We ran r2SCAN meta-GGA on CsMo6Se7 [R-3] and found that its N(E_F) is 0.38 per eV per atom.

When PdCu2Zn2 [Immm, no. 71] is calculated with r2SCAN meta-GGA, the N(E_F) is 0.34 per eV per atom.

When In3Te [Imma, no. 74] is calculated with r²SCAN+rVV10, the N(E_F) is 0.36 per eV per atom.

When Zr2Fe7 [C2/m, no. 12] is calculated with r2SCAN meta-GGA, the N(E_F) is 0.57 per eV per atom.

When CaScInGa [P4mm] is calculated with r2SCAN meta-GGA, the N(E_F) is 0.49 per eV per atom.

When Y2Ga6Al [P-3m1] is calculated with r2SCAN meta-GGA, the N(E_F) is 0.29 per eV per atom.

When Mg2Rh2P [P4/mbm, no. 127] is calculated with r2SCAN meta-GGA, the N(E_F) is 0.40 per eV per atom.

When Ni6Cu5Ga [Immm] is calculated with r2SCAN meta-GGA, the N(E_F) is 0.62 per eV per atom.

When Ba7InBi2O2 [I4/mmm, no. 139] is calculated with r²SCAN+rVV10, the N(E_F) is 0.12 per eV per atom.

When CuSc5S4 [C2/m, no. 12] is calculated with r2SCAN meta-GGA, the N(E_F) is 0.41 per eV per atom.

We ran r²SCAN+U on BiCuNiO4 [Imma, no. 74] and found that its N(E_F) is 0.081 per eV per atom.

We ran r2SCAN meta-GGA on Ba5Al5Bi [P-6m2] and found that its N(E_F) is 0.20 per eV per atom.

We ran r2SCAN meta-GGA on Ba2SnGe3 [Fmmm, no. 69] and found that its N(E_F) is 0.43 per eV per atom.

When Ta2PdS5 [Cmcm] is calculated with r²SCAN+rVV10, the N(E_F) is 0.048 per eV per atom.

We ran r2SCAN meta-GGA on ScHfRh2 [P4/mmm, no. 123] and found that its N(E_F) is 0.75 per eV per atom.

When AuSn [Cmcm, no. 63] is calculated with r2SCAN meta-GGA, the N(E_F) is 0.43 per eV per atom.

When CaSb2P [P4mm, no. 99] is calculated with r²SCAN+rVV10, the N(E_F) is 0.34 per eV per atom.

When YbCdPb [P-62m, no. 189] is calculated with r2SCAN meta-GGA, the N(E_F) is 0.32 per eV per atom.

We ran r2SCAN meta-GGA on Ba2Pd3ZnGa4 [P-4m2, no. 115] and found that its N(E_F) is 0.53 per eV per atom.

When SrRhO3 [Cmcm] is calculated with r2SCAN meta-GGA, the N(E_F) is 0.27 per eV per atom.

We ran r2SCAN meta-GGA on ScSn [Pnma, no. 62] and found that its N(E_F) is 0.50 per eV per atom.

We ran r2SCAN meta-GGA on Ti3Ta2Co2 [C2/m, no. 12] and found that its N(E_F) is 0.59 per eV per atom.

We ran r2SCAN meta-GGA on filled skutterudite NdOs4As12 and found that its N(E_F) is 0.51 per eV per atom.

We ran r2SCAN meta-GGA on LuAg6O8Cl [Fm-3m, no. 225] and found that its N(E_F) is 0.58 per eV per atom.

When Mg5Cu3 [P4/mmm, no. 123] is calculated with r2SCAN meta-GGA, the N(E_F) is 0.27 per eV per atom.

We ran r2SCAN meta-GGA on Sc3NiIr2Al3 [P-62m, no. 189] and found that its N(E_F) is 0.58 per eV per atom.

We ran r2SCAN meta-GGA on LaMg2AuGa [I4mm, no. 107] and found that its N(E_F) is 0.61 per eV per atom.

We ran r2SCAN meta-GGA on PdCuAl [Cmcm, no. 63] and found that its N(E_F) is 0.22 per eV per atom.

We ran r2SCAN meta-GGA on Ca3Hf2TaN6 [C2/m, no. 12] and found that its N(E_F) is 0.15 per eV per atom.

When Pt3GaB [P21/m] is calculated with r2SCAN meta-GGA, the N(E_F) is 0.23 per eV per atom.

When ScPtGaSi [Amm2, no. 38] is calculated with r2SCAN meta-GGA, the N(E_F) is 0.27 per eV per atom.

We ran r²SCAN+rVV10 on La2TeI2 [R-3m, no. 166] and found that its N(E_F) is 0.51 per eV per atom.